Simulation summary

* MgTe₃Zn₂ [Cc]: r²SCAN with spin-orbit coupling r²SCAN spin-splitting energy ΔE at the VBM 0.000 meV, r²SCAN linear spin-splitting constant α_VBM 0.01 eV Å, relative weight of the Rashba component in the r2SCAN valence-band-edge spin texture 0.00 %, spin splitting at the bottom of the conduction band with the r2SCAN meta-GGA 0.000 meV, linear spin-splitting coefficient at the conduction band minimum (r2SCAN) 0.03 eV Å
* AuIn5Se8 [P-42m]: r²SCAN with spin-orbit coupling r²SCAN spin-splitting energy ΔE at the VBM 7 meV, r²SCAN linear spin-splitting constant α_VBM 0.14 eV Å, relative weight of the Rashba component in the r2SCAN valence-band-edge spin texture 0.00 %, spin splitting at the bottom of the conduction band with the r2SCAN meta-GGA 0.000 meV, linear spin-splitting coefficient at the conduction band minimum (r2SCAN) 0.36 eV Å
* Cd₂MgTe₃ [Cc]: r²SCAN with spin-orbit coupling r²SCAN spin-splitting energy ΔE at the VBM 0.000 meV, r²SCAN linear spin-splitting constant α_VBM 0.05 eV Å, relative weight of the Rashba component in the r2SCAN valence-band-edge spin texture 60 %, fraction of the valence-band-edge spin texture along a single axis (r2SCAN) 93 %, r2SCAN overall share of valence-band-edge spins along a single axis 64 %
* Ba₂₄MoO₇₂Te₁₅ [P3m1]: r²SCAN with spin-orbit coupling r²SCAN spin-splitting energy ΔE at the VBM 0.000 meV, r²SCAN linear spin-splitting constant α_VBM 0.00 eV Å, relative weight of the Rashba component in the r2SCAN valence-band-edge spin texture 0.00 %, spin splitting at the bottom of the conduction band with the r2SCAN meta-GGA 0.000 meV, linear spin-splitting coefficient at the conduction band minimum (r2SCAN) 0.00 eV Å
* ordered Hg₀.₅Cd₀.₅Te [P-4m2]: r²SCAN with spin-orbit coupling r²SCAN spin-splitting energy ΔE at the VBM 3 meV, spin splitting at the bottom of the conduction band with the r2SCAN meta-GGA 0.000 meV, linear spin-splitting coefficient at the conduction band minimum (r2SCAN) 0.82 eV Å, r2SCAN Rashba fraction of the CBM spin texture 0.00 %, uniaxial spin fraction at the CB edge (r2SCAN) 50 %
* AgAlCdTe₃ [I-42d]: r²SCAN with spin-orbit coupling r²SCAN spin-splitting energy ΔE at the VBM 15 meV, r²SCAN linear spin-splitting constant α_VBM 0.36 eV Å, relative weight of the Rashba component in the r2SCAN valence-band-edge spin texture 0.00 %, fraction of the valence-band-edge spin texture along a single axis (r2SCAN) 50 %, r2SCAN overall share of valence-band-edge spins along a single axis 50 %